Calculated properties

With r²SCAN+rVV10, we obtain for K4NiP2 (space group No. 166) a volume of 32.2 Å³ per atom.
Calculations on Li2FeSiO4 (space group P21/m) with r²SCAN+U yield a density of 3.53 g/cm³.